[r2SCAN+rVV10] Zn₇Sb₂ in R-3m, no. 166: width of the photon-energy range with indefinite permittivity = 0.00 eV, chroma C* = 1, CIE 1976 lightness (L*) = 93, redness (a*) = 0.00, b* (yellowness/blueness) = 1, lowest of the three principal plasma energies = 6.98 eV
[r2SCAN] CaMg₂Pt₂ in I4/mmm, no. 139: width of the photon-energy range with indefinite permittivity = 0.00 eV, chroma C* = 3, CIE 1976 lightness (L*) = 77, redness (a*) = -2, b* (yellowness/blueness) = -2, lowest of the three principal plasma energies = 4.42 eV
[r2SCAN] ZrTc₂ in P6₃/mmc, no. 194: width of the photon-energy range with indefinite permittivity = 0.00 eV, chroma C* = 3, CIE 1976 lightness (L*) = 83, redness (a*) = 3, b* (yellowness/blueness) = 2, lowest of the three principal plasma energies = 3.77 eV
[r2SCAN] SrMgPt in Pnma, no. 62: width of the photon-energy range with indefinite permittivity = 0.00 eV, chroma C* = 14, CIE 1976 lightness (L*) = 81, redness (a*) = -4, b* (yellowness/blueness) = 13, lowest of the three principal plasma energies = 3.52 eV